Computed values

Crystal & System & Theory & Remark & Result \\
\hline
amorphous phase of In-Ga-Zn-O with 2:1:2 cation stoichiometry & O atom (bonded to 2 In, 1 Ga and 1 Zn; 3.51 Å from the defect) at interstitial H (charge -1; as a hydroxyl; nearest metals Zn at 2.5 Å, In at 2.8 Å, In at 3.0 Å, In at 3.1 Å and Zn at 3.2 Å) & HSE06 on r2SCAN geometries & such values missed their lab check; a learned potential made the glass; metals trap two of the electrons, and in HSE06 such forms are almost never as stable as charge +1 & ¹⁷O C_Q -1.91 MHz \\
amorphous InZnO_x (In/Zn = 1/5) & O atom (bonded to 4 Zn; 3.93 Å from the defect) at interstitial H (charge -1; as a hydroxyl; nearest metals Zn at 2.4 Å, Zn at 2.6 Å, Zn at 2.7 Å, Zn at 2.9 Å and Zn at 3.0 Å) & DFT (r2SCAN) & such values missed their lab check; a learned potential made the glass; it may ionize in a larger cell; metals trap two of the electrons, and in HSE06 such forms are almost never as stable as charge +1 & ¹⁷O C_Q -1.88 MHz; η$_Q$ 0.41 \\
amorphous GaZnO_x (Ga/Zn = 1/1) & O atom (bonded to 2 Ga and 1 Zn; 2.33 Å from the defect) at interstitial H (charge -1; as a hydroxyl; nearest metals Ga at 2.4 Å, Ga at 2.6 Å, Zn at 2.7 Å, Ga at 2.8 Å and Ga at 2.8 Å) & HSE06 on r2SCAN geometries & such values missed their lab check; a learned potential made the glass; metals trap two of the electrons & ¹⁷O C_Q 4.47 MHz \\
amorphous InZnO_x (In/Zn = 5/1) & O atom (bonded to 4 In; 2.89 Å from the defect) at an O vacancy holding one H (charge +1; as H on metal; the missing O was bonded to 3 In; nearest metals In at 1.9 Å, In at 2.0 Å, In at 2.1 Å, In at 3.6 Å and In at 3.7 Å) & DFT (r2SCAN) & such values missed their lab check; a learned potential made the glass & ¹⁷O C_Q 4.85 MHz; η$_Q$ 0.11 \\
amorphous GaZnO_x (Ga/Zn = 1/2) & O atom (bonded to 1 Ga and 2 Zn; 2.85 Å from the defect) at an O vacancy holding one H (charge -1; as H on metal; the missing O was bonded to 4 Zn; nearest metals Zn at 1.8 Å, Zn at 1.8 Å, Zn at 2.0 Å, Zn at 2.2 Å and Ga at 3.1 Å) & HSE06 on r2SCAN geometries & such values missed their lab check; a learned potential made the glass; it may ionize in a larger cell; metals trap two of the electrons, and in HSE06 such forms are almost never as stable as charge +1 & ¹⁷O C_Q 5.16 MHz \\
amorphous phase of In-Ga-Zn-O with 2:3:1 cation stoichiometry & O atom (bonded to 2 In, 1 Ga and 1 Zn; 3.38 Å from the defect) at interstitial H (charge +1; as a hydroxyl; nearest metals Ga at 2.6 Å, Zn at 2.6 Å, In at 2.7 Å, In at 2.7 Å and In at 2.7 Å) & DFT (r2SCAN) & such values missed their lab check; a learned potential made the glass; the structure isn't a minimum in HSE06; includes a lasting rearrangement of the glass & ¹⁷O C_Q 3.26 MHz; η$_Q$ 0.34 \\
amorphous In-Ga-Zn oxide (In:Ga:Zn = 3:2:1) & O atom (bonded to 2 In, 1 Ga and 1 Zn; to 1 In, 1 Ga and 1 Zn without the defect; 2.74 Å from the defect) at interstitial H (charge -1; as H on metal; nearest metals In at 1.8 Å, In at 2.2 Å, Zn at 2.8 Å, In at 3.2 Å and Ga at 3.4 Å) & DFT (r2SCAN) & such values missed their lab check; a learned potential made the glass; usually not the lowest form at this charge & ¹⁷O C_Q -4.54 MHz; η$_Q$ 0.06 \\
amorphous GaZnO_x (Ga/Zn = 1/5) & O atom (bonded to 4 Zn at 1.96 to 2.05 Å) (the higher in coupling of 2 such), pristine structure from quench run 6 & r2SCAN with semicore states & such values missed their lab check; a learned potential made the glass & ¹⁷O C_Q -2.00 MHz \\
a-InGaZnO$_4$ & O atom (bonded to 3 In and 1 Zn; 3.88 Å from the defect) at an O vacancy holding one H (charge -1; as H on metal; the missing O was bonded to 2 In and 2 Zn; nearest metals Zn at 1.8 Å, Zn at 2.0 Å, In at 2.1 Å, In at 2.6 Å and Zn at 3.8 Å) & DFT (r2SCAN) & such values missed their lab check; a learned potential made the glass; it may ionize in a larger cell; metals trap two of the electrons, and in HSE06 such forms are almost never as stable as charge +1 & ¹⁷O C_Q -2.21 MHz; η$_Q$ 0.56 \\
amorphous phase of In-Ga-Zn-O with 1:4:1 cation stoichiometry & O atom (bonded to 2 Ga and 1 Zn; 3.29 Å from the defect) at interstitial H (charge -1; as a hydroxyl; nearest metals Ga at 2.4 Å, Ga at 2.5 Å, Ga at 2.6 Å, Ga at 3.0 Å and In at 3.1 Å) & HSE06 on r2SCAN geometries & such values missed their lab check; a learned potential made the glass; metals trap two of the electrons, and in HSE06 such forms are almost never as stable as charge +1 & ¹⁷O C_Q -3.74 MHz \\
amorphous phase of In-Ga-Zn-O with 1:3:6 cation stoichiometry & O atom (bonded to 1 Ga and 3 Zn; 2.80 Å from the defect) at an O vacancy holding one H (charge -1; as H on metal; the missing O was bonded to 1 Ga and 2 Zn; nearest metals Ga at 1.8 Å, Zn at 1.9 Å, Zn at 2.5 Å, Ga at 2.9 Å and Zn at 3.4 Å) & DFT (r2SCAN) & such values missed their lab check; a learned potential made the glass; it may ionize in a larger cell; metals trap two of the electrons, and in HSE06 such forms are almost never as stable as charge +1 & ¹⁷O C_Q 2.69 MHz; η$_Q$ 0.86 \\
amorphous InGaO_x (In/Ga = 1/2) & O atom (bonded to 1 In and 2 Ga at 1.83 to 2.16 Å) (the higher in coupling of 2 such), pristine structure from quench run 6 & LAK on r2SCAN geometries & such values missed their lab check; a learned potential made the glass & ¹⁷O C_Q 5.14 MHz \\